Task: estimate the transition-state theory on r2SCAN+rVV10 result for the reaction [C4H9S]* + Ru(EtCp)2 → EtCp* + [C4H9S]Ru(EtCp) (Ru(EtCp)2 = bis(ethylcyclopentadienyl)ruthenium) at a full inhibitor layer of butanethiol (bound by BuSH → C4H9S* + ½ H2; 5.0 per nm²) on (110) face of molybdenum with a half monolayer of atomic oxygen adsorbed in threefold hollow positions (2×1 periodicity) (1.82 nm² periodic slab, gas held at 10 Pa) (remark: not checked against measurements; no saddle was found; the products lie above the transition state; with estimated vibrations).
Answer: log10 of the reaction probability per collision (250 °C) -33.9

Q: What does transition-state theory on r2SCAN+rVV10 give for the reaction Mo(MeCp)(CO)2(NO) → O* + C8H7MoNO2* (Mo(MeCp)(CO)2(NO) = dicarbonyl(methylcyclopentadienyl)(nitrosyl)molybdenum) at a full inhibitor layer of aniline (bound by aniline → C6H6N* + ½ H2; 4.5 per nm²) on bare TiN(100) (1.78 nm² cell, gas at 10 Pa) (remark: not checked against measurements; from a constrained structure, not a true saddle; with estimated vibrations)?
A: The log10 of the reaction probability per collision (250 °C) is -36.0.

Task: estimate the transition-state theory on rev-vdW-DF2//r2SCAN+rVV10 result for the reaction [C4H9S]* + MoCl5 → Cl* + [C4H9S]MoCl4 at a full inhibitor layer of butanethiol (bound by BuSH → C4H9S* + ½ H2; 5.9 per nm²), less one molecule per cell, on clean Cu(100) (1.01 nm² periodic slab, gas held at 10 Pa) (remark: not checked against measurements; from a constrained structure, not a true saddle; the reference layer relaxed to a lower form; the top may be a constrained point on the way into the layer; with estimated vibrations).
Answer: log10 of the reaction probability per collision (400 °C) 0.0

Q: What does transition-state theory on rev-vdW-DF2//r2SCAN+rVV10 give for the reaction Hf(OtBu)4 → Hf(OtBu)3* + OtBu* (Hf(OtBu)4 = tetrakis(tert-butoxo)hafnium) on unpassivated a-Al2O3 slab without adsorbates (1.11 nm² periodic slab, gas held at 10 Pa) (remark: this method missed its lab check on sticking probabilities; an upper limit; no saddle was found; one patch of a glass that a learned potential made)?
A: The log10 of the reaction probability per collision (250 °C) is 0.0.

Task: estimate the transition-state theory on rev-vdW-DF2//r2SCAN+rVV10 result for the reaction [C2H3O2]* + Ru(cymene)(chd) → [C2H3O2]Ru(cymene)* + chd (Ru(cymene)(chd) = (1,3-cyclohexadiene)(p-cymene)ruthenium) at a full inhibitor layer of acetic acid (bound by AcOH + OH* → C2H3O2* + H2O; 3.4 per nm²) on OH-terminated amorphous SiO2 (4.1 OH nm⁻²) (1.45 nm² periodic slab, gas held at 10 Pa) (remark: not checked against measurements; from a constrained structure, not a true saddle; one patch of a glass that a learned potential made; the products lie above the transition state; the slab has a lower form; with estimated vibrations).
Answer: log10 of the reaction probability per collision (250 °C) -28.5

Q: What does transition-state theory on ωB97M-V//r2SCAN+rVV10 give for the reaction O-[C3H9Si]* + Ru(EtCp)2 → O-Ru(EtCp)* + [C3H9Si]EtCp (Ru(EtCp)2 = bis(ethylcyclopentadienyl)ruthenium) at a full inhibitor layer of (dimethylamino)trimethylsilane (bound by SiMe3(NMe2) + H* → SiC3H9* + C2H7N; 3.1 per nm²) on (-111) facet of monoclinic HfO2 bearing 2.3 terminal and 2.3 bridging hydroxyl (OH) groups per square nanometer (1.31 nm² periodic slab, gas held at 10 Pa) (remark: not checked against measurements; from a constrained structure, not a true saddle; with estimated vibrations)?
A: The log10 of the reaction probability per collision (250 °C) is -57.3.

Task: estimate the transition-state theory on rev-vdW-DF2//r2SCAN+rVV10 result for the reaction W-[C4H11Si]* + MoCl5 → W-MoCl4* + [C4H11Si]Cl at a full inhibitor layer of butylsilane (bound by SiH3(nBu) → SiC4H11* + ½ H2; 4.7 per nm²) on bare W(110) (1.48 nm² cell, gas at 10 Pa) (remark: not checked against measurements; from a constrained structure, not a true saddle; the top is only an upper limit; the top may be a constrained point on the way into the layer; with estimated vibrations).
Answer: log10 of the reaction probability per collision (400 °C) -6.3

Task: estimate the transition-state theory on optB88-vdW//r2SCAN+rVV10 result for the reaction O-H* + Ru(EtCp)2 → O-Ru(EtCp)* + EtCpH (Ru(EtCp)2 = bis(ethylcyclopentadienyl)ruthenium) at a full inhibitor layer of pyridine (bound by pyridine → C5H4N* + H*; 2.0 per nm²) on amorphous MoO3 with 4.1 OH per nm² (a model of molybdenum's native oxide) (1.46 nm² cell, gas at 10 Pa) (remark: not checked against measurements; a higher saddle may lie on the way; no saddle was found; one patch of a glass that a learned potential made; the products lie above the transition state; with estimated vibrations).
Answer: log10 of the reaction probability per collision (250 °C) -9.0

Q: What does transition-state theory on HSE06-D3(BJ)//r2SCAN+rVV10 give for the reaction Ru(PhEt)* + H2 → Ru(H2)* + PhEt (with the co-reactant's H-H bond parted) on AlN(0001), with NH2 on three in four of the top Al atoms and NH3 on the rest, carrying the product of Ru(PhEt)(Et-chd) → Ru(PhEt)* + Et-chd (1.00 nm² periodic slab, gas held at 10 Pa) (remark: not checked against measurements; a higher saddle may lie on the way; a lower path may exist; the polar slab has an unscreened field; the precursor's own reaction is doubtful)?
A: The log10 of the reaction probability per collision (250 °C) is -9.4.

Q: What does transition-state theory on rev-vdW-DF2//r2SCAN+rVV10 give for the reaction RuO4 → RuO3* + O* at a full inhibitor layer of 1-octanethiol (bound by OctSH → C8H17S* + ½ H2; 5.7 per nm²) on clean Ru(0001) (1.57 nm² periodic slab, gas held at 10 Pa) (remark: not checked against measurements; from a constrained structure, not a true saddle; the inhibitors move aside, over an unknown barrier; the rate leaves out the wait in a deeper state, so may be far too fast; the top may be a constrained point on the way into the layer; with estimated vibrations)?
A: The log10 of the reaction probability per collision (250 °C) is -8.1.

Task: estimate the transition-state theory on r2SCAN+rVV10 result for the reaction MoF6 → MoF4* + F* + F* on clean Ta(110) (1.23 nm² periodic slab, gas held at 10 Pa) (remark: this method missed its lab check on sticking probabilities; an upper limit; no saddle was found).
Answer: log10 of the reaction probability per collision (250 °C) 0.0

Q: What does transition-state theory on optB88-vdW//r2SCAN+rVV10 give for the reaction MoCl5 → MoCl4* + Cl* at a full inhibitor layer of aniline (bound by aniline + OH* → C6H6N* + H2O; 3.3 per nm²), less one molecule per cell, on hydroxylated (0001) surface of hexagonal La2O3 with 10.0 OH groups per nm² (1.20 nm² periodic slab, gas held at 10 Pa) (remark: not checked against measurements; a surface atom is drawn up, over an unknown barrier; from a constrained structure, not a true saddle; other bonds change too; the slab has a lower form; the surface has many forms, and lower ones may exist; with estimated vibrations)?
A: The log10 of the reaction probability per collision (400 °C) is 0.0.

Task: estimate the transition-state theory on rev-vdW-DF2//r2SCAN+rVV10 result for the reaction Ru(cymene)(C6H7)* + H2 → Ru(C6H7)(H2)* + cymene (with the co-reactant's H-H bond parted) on Cu2O(100) with 5.6 bridging OH per nm² (a model of copper's native oxide), carrying the product of Ru(cymene)(chd) → C16H21Ru* + H* (by C-H scission, and then H2O leaves to the gas, taking the surface's OH with it) (1.43 nm² periodic slab, gas held at 10 Pa) (remark: not checked against measurements; a lower path may exist; from a constrained structure, not a true saddle; the precursor's own reaction is doubtful; with estimated vibrations).
Answer: log10 of the reaction probability per collision (250 °C) -16.5

Q: What does transition-state theory on optB88-vdW//r2SCAN+rVV10 give for the reaction [C4H9S]* + Hf(NMe2)4 → NMe2* + [C4H9S]Hf(NMe2)3 (Hf(NMe2)4 = tetrakis(dimethylamido)hafnium) at a full inhibitor layer of butanethiol (bound by BuSH + OH* → C4H9S* + H2O; 3.8 per nm²), less one molecule per cell, on disordered RuO2 layer on Ru(0001), with 3.8 OH per nm² (a model of ruthenium's native oxide) (1.57 nm² cell, gas at 10 Pa) (remark: not checked against measurements; from a constrained structure, not a true saddle; its electronic state is in doubt; one patch of a glass that a learned potential made; the reference layer relaxed to a lower form; the true top may be higher; with estimated vibrations)?
A: The log10 of the reaction probability per collision (250 °C) is -10.5.

Task: estimate the transition-state theory on r2SCAN+rVV10 result for the reaction Mo(CO)6 → MoC4O4* + CO* + CO* on bare W-terminated WC(0001) (0.88 nm² periodic slab, gas held at 10 Pa) (remark: this method missed its lab check on sticking probabilities; a higher saddle may lie on the way; an upper limit; no saddle was found).
Answer: log10 of the reaction probability per collision (250 °C) 0.0